Compound	Space group	Theory	Cell volume per atom [A^3/atom]
Hf4AgC2S	P-6m2	BEEF-vdW	16.0
InHgF3	Pm-3m	HSE06	19.0
ordered Rb0.5K0.5Ba0.5Sr0.5I3	R3	SCAN+rVV10	50.4
SrNiCu2	R-3m	r2SCAN	19.0